With DFT-r2SCAN, we obtain for a complex of a substitutional As dopant and a Cl interstitial (As_Si–Cl_i) in Si (charge 0, Cs symmetry, local vibrational mode: the only one, mainly a stretch of Si-Cl) a kinetic energy distribution (KED) fraction for one silicon atom 2.06 Å from the defect's chlorine of 0.43, a proportion of the vibrational mode's kinetic energy localised on the chlorine of the defect of 0.39, a kinetic energy fraction of the mode localized on a Si atom near the defect of 0.07 and a displacement angle θ relative to ⟨111⟩ (defect Cl) of 8 deg.
Calculations on ZrO2 in the orthorhombic Pbcn structure with 6.25% Sc and 6.25% Ta substitution on the cation sublattice (zero external stress, random alloy modelled by one Zr28Sc2Ta2O64 SQS) with r²SCAN+rVV10 yield an effective coordination number of O of 2.8 and an average bond length lav of O of 2.085 Å.
With LAK on r²SCAN geometries, we obtain for an O atom (neighbours Ga at 1.88 Å (which has 5 O), Zn at 1.96 Å (3 O), In at 2.07 Å (4 O); 2.64 Å from the defect) at an O vacancy (charge +1; the missing O was bonded to 1 In, 1 Ga and 1 Zn; nearest metals Ga at 1.7 Å, Zn at 2.1 Å, In at 2.2 Å, Zn at 2.8 Å and Zn at 3.0 Å) in amorphous InGaZnO4 (remark: a learned potential made the glass; this form is never the stable one in HSE06) a s-like net spin within the atom's PAW radius of 0.002 electrons and a p-orbital spin population in the atom's PAW sphere of 0.054 electrons.
Calculations on gaseous C2H3F (name: fluoroethylene) with ωB97X-D3(BJ) yield a ZPE correction of 1.208 eV, a minimum harmonic frequency ω_min of 490 cm⁻¹ and a highest harmonic vibrational frequency of 3291 cm⁻¹.
With r²SCAN+rVV10//rev-vdW-DF2, we obtain for the reaction acac* + HCOOH* → Hacac* + HCOO* on Ru(10-11) (Hacac: acetylacetone (enol), acac: acetylacetonate) (remark: the same calculation in rev-vdW-DF2 missed its lab check) a transition-state energy relative to the separately adsorbed reactants of 0.59 eV.
Calculations on the surface reaction CH3_ads → CH2_ads + H_ads on NiAl(110), Al/Ni termination with rev-vdW-DF2 (remark: not checked against measurements) yield a reaction energy with each species adsorbed separately of 0.40 eV.
Calculations on tetrakis(dimethylamido)hafnium adsorbed on methylated a-SiO2 (SiOCH model) with 2.8 Si-CH3 and 1.4 OH per nm² (A = 1.45 nm² per cell) with ωB97M-V//r²SCAN+rVV10 (remark: not checked against measurements; one patch of a glass that a learned potential made; the slab may have a lower form) yield a molecular adsorption energy (negative if bound) of -1.37 eV.
With r²SCAN on r²SCAN+rVV10 geometries, we obtain for a free-standing (0001) film of 8 cation layers cut from α (corundum, R-3c) Al2O3 (indexed on a 4.8 × 4.8 × 13.0 Å cell, with 1 × (3 O replaced by 2 N) on each face per 20 Å² cell) (remark: not checked against measurements; it may have no barrier to the lower form; only metastable) a surface energy per unit area (mean of both faces, relative to the crystal and free NH3 and H2O at 0 K) of 8.21 J m⁻², an energy relative to the bulk α (corundum, R-3c) phase and free NH3 and H2O at 0 K of 1250.7 meV per cation, a formation energy from the clean slab per 2 N substituted for 3 O (NH3 consumed, H2O released, negative if exothermic) of 7.667 eV and a magnitude of the vacuum potential step across the slab of 1.21 eV.
With DFT-PBEsol, we obtain for Al-site S (S_Al) in AlRu (Pm-3m, cubic) (remark: not checked against measurements) an E_f − E_f,min for S sites, Ru-rich limit bounded by zero native defect formation energy of 0.00 eV, an E_f − E_f,min for S sites, Al-rich limit bounded by zero native defect formation energy of 0.00 eV and a formation energy relative to the most stable S site, at the midpoint of the chemical potential range of 0.00 eV.
Calculations on a free-standing (110) slab of monoclinic (P21/c) HfO2 with 8 cation layers (1 substitutional (NH)_O per 38 Å² of each surface) with LDA on r²SCAN+rVV10 geometries (remark: not checked against measurements) yield a surface energy per unit area (mean of both faces, relative to the crystal and free NH3 and H2O at 0 K) of 2.16 J m⁻², a formation energy relative to bulk monoclinic P21/c and gas-phase NH3 and H2O at 0 K of 637.7 meV per cation and an energy of reaction of the bare film with NH3 to release H2O, per O replaced by NH (exothermic if negative) of 1.038 eV.
Calculations on the gas-phase dissociative electron attachment e⁻ + GaH(NEtMe) → GaH + NEtMe⁻ with B2GP-PLYP-D3(BJ)//ωB97X-D3(BJ) (remark: not checked against measurements) yield a 0 K thermochemical threshold energy of 1.14 eV.
With ωB97M(2)//PBE0-D3(BJ), we obtain for the gas-phase reaction SiH3(NHMe) → SiH2 + MeNH2 (remark: not checked against measurements) a reaction enthalpy at 298 K of 274.3 kJ mol⁻¹.